Calculated properties

Compound; System; Theory; Remark; Result
bare Ru(0001); "reaction [C2H5S]* + HfCl4 → Cl* + [C2H5S]HfCl3 at a full inhibitor layer of diethyl sulfide (bound by Et2S → C2H5S* + C2H5*; 2.5 per nm²), 1.57 nm² cell, gas at 10 Pa"; transition-state theory on r2SCAN+rVV10; "not checked against measurements; from a constrained structure, not a true saddle; the products lie above the transition state; the separated products may be too high; with estimated vibrations"; "log10 of the net rate per site in s⁻¹ at 150 °C, ignoring competing reactions -14.4; log10 of the net rate per site in s⁻¹ at 250 °C, ignoring competing reactions -8.0; log10 of the net rate per site in s⁻¹ at 350 °C, ignoring competing reactions -4.6"
gaseous Ga(NMe2); name: (dimethylamido)gallium; ωB97M-V//ωB97X-D3(BJ); not checked against measurements; ionization energy (adiabatic) 7.37 eV
a-InGaZnO4; "In atom (neighbours O at 2.07, 2.09, 2.11, 2.12 and 2.30 Å; nearest metal Zn at 3.02 Å; 5.78 Å from the defect) at an O vacancy holding one H (charge 0; as H on metal; the missing O was bonded to 1 Ga and 2 Zn; nearest metals Zn at 1.9 Å, Ga at 1.9 Å, Zn at 2.2 Å, Ga at 2.8 Å and Zn at 2.9 Å)"; HSE06 on r2SCAN geometries; "not checked against measurements; a learned potential made the glass; the structure isn't a minimum in HSE06; this method's Ga and In couplings were 30 to 70% too small in two measured radicals; the isotropic part lacks core polarization; this form is never the stable one in HSE06"; "isotropic ¹¹⁵In HFCC 29.7 MHz; principal ¹¹⁵In hyperfine coupling constant of least magnitude 26.2 MHz; ¹¹⁵In hyperfine coupling tensor principal component (intermediate in magnitude) 26.5 MHz; principal value of A(¹¹⁵In) with the largest magnitude 36.4 MHz"
gas-phase dissociative electron attachment e⁻ + Ru(allyl) → Ru⁻ + allyl; -; CCSD(T)//ωB97X-D3(BJ); "not checked against measurements; some of this molecule's thresholds have a large triples correction; an atom's spin-orbit lowering may be too small"; thermochemical threshold at 0 K 1.80 eV